DFT results

When the (1 0 0) facet of RbNaS (P4/nmm, #129) (7.0-Å-thick slab) is calculated with HSE06, the mean distance to the nearest neighbour is 2.871 Å, the distance between the film's outermost nuclei is 5.156 Å and the shortest distance between two atoms is 2.613 Å.

We ran vdW-DF-C09 on neutral interstitial Ga (Ga$_\text{i}$) in LaFe$_{2}$Ga$_{9}$ (P6/mmm, #191) (24-atom supercell, elemental reference states) (remark: doubtful: it includes the strain energy of another functional's geometry) and found that its defect formation energy is 1.51 eV.

We ran HSE06 on NbCo2Te3 (P21/m) and found that its net moment is 0.49 μB/atom.

We ran HSEsol on Co incorporated on the Cu sublattice (Co$_\text{Cu}$) in stannite-type CZGeSe (1-in-8 replacement) (remark: doubtful: the moment doesn't fit the electron count, so bands are partly filled on this k-mesh) and found that its calculated widest gap near the Fermi level is 0.615 eV, its calculated gap between filled and empty levels is 0.000 eV, its net spin moment of the cell is 2.75 μB and its largest spin moment on one atom is 2.479 μB. In the lab, undoped Cu2ZnGeSe4 (phase not stated) shows a band gap of 1.63 eV (direct).